DFT results

delafossite CuRhO2, temperature: 300 | Boltzmann equation in r2SCAN | orientationally averaged κ_lat at room temperature from r2SCAN 79.0 W m⁻¹ K⁻¹
ScAlF6 in R-3, temperature: 300 | Boltzmann equation in r2SCAN | orientationally averaged κ_lat at room temperature from r2SCAN 5.7 W m⁻¹ K⁻¹
Hg1 Na2 O4 Ti1 in P2/c, #13, temperature: 300 | Boltzmann equation in r2SCAN | orientationally averaged κ_lat at room temperature from r2SCAN 2.86 W m⁻¹ K⁻¹
Li1 Lu1 N2 Zn1 in P3m1, #156, temperature: 300 | Boltzmann equation in r2SCAN | orientationally averaged κ_lat at room temperature from r2SCAN 9.6 W m⁻¹ K⁻¹ | κ_lat along the lowest-conductivity axis (T = 300 K, BTE, r²SCAN) 7.70 W m⁻¹ K⁻¹ | κ_L anisotropy (max/min) at room temperature from the r²SCAN phonon BTE 1.37 | average relative linewidth ⟨Γ/ω⟩ at room temperature from the r2SCAN phonon Boltzmann equation 2.1 % | coherence fraction κ_C/(κ_P + κ_C) at room temperature from r2SCAN BTE calculations 2 %
LuSF in Pnma, temperature: 300 | Boltzmann equation in r2SCAN | orientationally averaged κ_lat at room temperature from r2SCAN 4.16 W m⁻¹ K⁻¹ | κ_lat along the lowest-conductivity axis (T = 300 K, BTE, r²SCAN) 2.96 W m⁻¹ K⁻¹ | κ_L anisotropy (max/min) at room temperature from the r²SCAN phonon BTE 1.74 | coherence fraction κ_C/(κ_P + κ_C) at room temperature from r2SCAN BTE calculations 5 %
F1 Mg3 N3 Zr1 in Pm-3m, #221, temperature: 300 | Boltzmann equation in r2SCAN | orientationally averaged κ_lat at room temperature from r2SCAN 14.4 W m⁻¹ K⁻¹
K1 Na3 S4 in P-3m1, #164, temperature: 300 | Boltzmann equation in r2SCAN | orientationally averaged κ_lat at room temperature from r2SCAN 1.58 W m⁻¹ K⁻¹
PtO2 (platinic oxide) in Pnma, #62, temperature: 300 | Boltzmann equation in r2SCAN | orientationally averaged κ_lat at room temperature from r2SCAN 132.6 W m⁻¹ K⁻¹